PET-OMAD-S (machine-learned potential) run on In3Ga3PSb5 (space group Pmm2) finished: energy of formation = 0.03 eV/atom
GGA-PBEsol run on MgAl2Se4 (space group Ama2) finished: energy of formation = -0.91 eV/atom
AM05 run on Y5Ge2O12 (space group C2/m) (remark: doubtful: it includes the strain energy of another functional's geometry) finished: energy of formation = -2.95 eV/atom
LDA run on Mg4La4BiSb3O2 (space group Amm2) (remark: doubtful: it includes the strain energy of another functional's geometry) finished: energy of formation = -1.38 eV/atom
r²SCAN run on Ba5Mg (space group P4/mmm) finished: energy of formation = 0.01 eV/atom
SevenNet-0 (machine-learned potential) run on MoIr8 (space group I4/mmm) finished: energy of formation = -0.14 eV/atom
HSE06 run on SnMg2S3 (space group P3m1) finished: energy of formation = -1.03 eV/atom
MACE-MPA-0 (machine-learned potential) run on Mg3IrO6 (space group R-3) finished: energy of formation = -2.00 eV/atom